## tetragonal KNa2Li2Bi4 (I4mm)
r2SCAN+rVV10 results
lowest plasma energy ħω_p over all polarisations: 0.48 eV

## SbSeS (P3m1)
anisotropic Eliashberg theory in PBEsol results
superconducting transition temperature from anisotropic Eliashberg theory: 10.6 K

## orthorhombic TaRhGe (Pnma)
r2SCAN meta-GGA results
enthalpy of formation: -0.59 eV/atom

## TiSe3 (Cmcm)
r2SCAN+rVV10 results
magnetic moment: 0.00 μB per atom

## rhombohedral Na3MoO3F3 (R3)
at 0 K, r2SCAN results
maximum rij^S: 3.54 pm/V
max. n³r^S: 12.0 pm/V
clamped n³r/ε in the optimal direction (ε parallel to the applied field): 2.01 pm/V

## monoclinic BiCdO2Cl (P21/m)
r2SCAN meta-GGA results
remark: without LO-TO splitting
highest-frequency Γ mode without LO–TO splitting: 566 1/cm

## orthorhombic ZnBrCl (Pna21)
PBEsol, harmonic results
PBEsol frequency of the lowest zone-center optical mode (imaginary given as negative): 34 1/cm
highest Γ-point phonon frequency without LO-TO splitting (PBEsol): 306 1/cm
PBEsol frequency of the softest cell-doubling mode (negative values denote imaginary modes): 21 1/cm
most negative phonon frequency (PBEsol, 0 if no imaginary modes): 0 1/cm
PBEsol highest phonon frequency ω_max: 308 1/cm
average phonon frequency (PBEsol): 141 1/cm

## RbSrAu2Sb2 (P-3m1)
r2SCAN+rVV10 results
crystal density: 7.26 g/cm³
decomposition energy (negative if stable): 2 meV per atom
cohesive energy (E_coh): 3.40 eV/atom
N(EF): 0.21 per eV per atom

## tetragonal CsKNa (P4/nmm)
r2SCAN+rVV10 results
volume per atom: 75.0 Å3/atom

## kotulskite (palladium monotelluride) (P63/mmc)
r2SCAN meta-GGA results
magnetic moment: 0.00 μB per atom

## monoclinic Sr3CdZn5O9 (Cc)
r2SCAN meta-GGA results
volume per atom: 14.6 Å3/atom

## tetragonal YTe2 (P4/nmm)
r2SCAN meta-GGA results
total solar absorptance of a smooth, flat surface: 53 %
plasmonic FOM (−Re ε/Im ε) at 633 nm: 0.00
optical reflectance for 633 nm light: 28 %

## monoclinic ordered Sn0.5Ge0.5I2 (P21), temperature: 300, doping: 20
r2SCAN meta-GGA results
p-type Fermi surface complexity factor Nv*K* at 10²⁰ cm⁻³ and 300 K: 5.2
p-type power factor maximised over carrier concentration at 300 K for a 10 fs scattering time: 14.7 μW/(cm K²)
(S²σ)_max for hole doping along the highest-PF axis (CRTA, τ = 10 fs, T = 300 K): 36.7 μW/(cm K²)
p-type PF_best/PF_worst at 300 K and the optimal doping for the best axis: 11.6

## rhombohedral CsBa4Nb3O12 (R-3m)
HSE06 hybrid DFT results
computed band gap: 5.96 eV

## orthorhombic TaNiTe2 (Pmna)
r2SCAN+rVV10 results
enthalpy of formation: -0.42 eV/atom

## B2 AuZn
PBEsol, harmonic results
PBEsol frequency of the lowest zone-center optical mode (imaginary given as negative): 144 1/cm
highest Γ-point phonon frequency without LO-TO splitting (PBEsol): 144 1/cm
PBEsol frequency of the softest cell-doubling mode (negative values denote imaginary modes): 18 1/cm
most negative phonon frequency (PBEsol, 0 if no imaginary modes): 0 1/cm
PBEsol highest phonon frequency ω_max: 176 1/cm
average phonon frequency (PBEsol): 102 1/cm

## trigonal RuCu2Be3 (P-3m1)
r2SCAN meta-GGA results
volume per atom: 9.9 Å3/atom

## 3R-zirconium(II) chloride, temperature: 600, carriers: holes, doping: 20
AMSET in r2SCAN with spin-orbit coupling results
hole mobility at 600 K (AMSET): 104 cm²/(V s)
Seebeck coefficient with 10²⁰ holes per cm³ at 600 K by AMSET: 299 μV/K
peak thermoelectric power factor (PF) for holes calculated with AMSET at 600 K: 60.3 μW/(cm K²)

## tetragonal RaPd2P (P4/nmm)
anisotropic Eliashberg theory in PBEsol results
superconducting transition temperature from anisotropic Eliashberg theory: 1.4 K

## rhombohedral RbK2TbCl6 (R3)
r2SCAN meta-GGA results
K0: 17 GPa

## rhombohedral BaThP2 (R-3m)
r2SCAN, on the structure from HSE06 results
optical relative permittivity at the r²SCAN level: 11.34

## trigonal La2PI2 (P-3m1)
r2SCAN meta-GGA results
mean in-plane plasma energy ħω_p from r²SCAN: 3.29 eV

## rhombohedral TlNbWO6 (R3m)
r2SCAN meta-GGA results
ε(0): 25.4

## rhombohedral LaAuAl4Si2 (R-3m)
GGA-PBEsol results
electrical resistivity of a square nanowire 8 nm wide at 300 K: 31.5 micro-ohm cm